Compound  Space group  System  Method  Remark  Result
trigonal GeI2  P-3m1  sheet, 4 layers  DFT-LDA  -  cleavage energy 0.14 J/m2
monoclinic SnMn2Sr2O8  C2/m  -  r2SCAN meta-GGA  -  hole mass (harmonic mean over directions) 2.908 m_e; largest spin moment on one atom 2.633 μB
cubic ZnIrMnTi  F-43m  (110) surface plane, 4.2 Å film  GGA-PBEsol  doubtful  work function 4.38 eV
orthorhombic NiPt4V3  Pmmm  neutral Va_Pt center (next to 4 Ni, 4 Pt and 4 V), 32-atom cell  OFR2  -  density of states within about 0.4 eV of the Fermi level 1.052 states/eV per atom
tetragonal In2ZnPd3  P4/mmm  (101) surface plane, 6.0 Å film  GGA-PBEsol  -  surface energy 1.40 J/m2
NiAs-type ScTe  -  (11-20) surface plane, 6.1 Å film  r2SCAN meta-GGA  -  work function 3.31 eV
K2ScRuO6  Fm-3m  Lu substituting for Sc, 1 in 4  r2SCAN+SOC  -  substitution energy 0.03 eV
YRuSn2  Cmcm  (001) surface, 14.7 Å film  r2SCAN meta-GGA  -  density of states within about 0.2 eV of the Fermi level 0.493 states/eV per atom
cubic Mg2GeO4  Fd-3m  Pd_Ge center, 1 in 8  GGA-PBEsol  -  net spin moment of the cell 2 μB; largest spin moment on one atom 0.893 μB
Pb3Sn2S3Te2  Cm  P substituting for S (next to 5 Pb and 1 Sn), 1 in 9  HSE06 hybrid DFT  -  theoretical widest gap near the Fermi level 0.607 eV; theoretical gap between filled and empty levels 0.000 eV
rhombohedral ordered Cd0.8Zn0.2S0.8Te0.2  R3m  (11-20) surface plane, 8.3 Å film  r2SCAN meta-GGA  -  ionization energy 5.86 eV
ZnInNO  Pmc21  (010) surface, 11.6 Å film  r2SCAN+D4  -  surface energy 1.90 J/m2
LiAgGa2Se4  I-4  I substituting for Se, 1 in 20  HSE06 hybrid DFT  doubtful: it includes the strain energy of another functional's geometry  substitution energy 2.01 eV
AgNCO  P21/m  -  HSE06+BSE  -  reflectance at 589 nm 13.20 %; refractive index at 589 nm 2.141
orthorhombic Al6RhNi2Co2Ru  Pmm2  -  r2SCAN meta-GGA  -  net moment 0.11 μB/atom
BaAuIn2Ge  I4mm  -  r2SCAN meta-GGA  -  density of states within about 0.4 eV of the Fermi level 0.321 states/eV per atom
tetragonal GaCu2AsSe4  I-42m  (100) surface plane, 5.7 Å film  HSE06 hybrid DFT  -  ionization energy 6.38 eV
rhombohedral SiSbTe3  R-3  -  DFT-LDA  -  hole mass (harmonic mean over directions) 0.589 m_e
orthorhombic Pb4SrSe5  Immm  (010) surface plane, 9.2 Å film  HSE06 hybrid DFT  -  ionization energy 4.81 eV
MgZr3Rh4  R-3m  neutral Mg vacancy, 32-atom cell, from the pure elements  HSE06 hybrid DFT  doubtful: it includes the strain energy of another functional's geometry  defect formation energy 2.04 eV
trigonal PdZrMg  P31m  neutral Va_Mg center, 27-atom cell, from the pure elements  r2SCAN meta-GGA  -  defect formation energy 0.26 eV
orthorhombic SiS2  Ibam  W substituting for Si, 1 in 16  DFT-LDA  doubtful: it includes the strain energy of another functional's geometry  substitution energy 2.59 eV
rhombohedral ThNF  R-3m  -  GGA-PBEsol  -  volume 15.3 Å³/atom
tetragonal ZnAgGd2  P4/mmm  (110) surface plane, 10.1 Å film  HISS  -  net moment 3.84 μB/atom